DFT results

Crystal & Space group & Method & Remark & Result \\
\hline
In2PSBr & P3m1 & r2SCAN+rVV10 & - & mean atomic volume 27.8 Å3/atom \\
Ag3AsBr6 & C2/m & r²SCAN & without LO-TO splitting & highest optical phonon frequency at Γ 157 cm-1 \\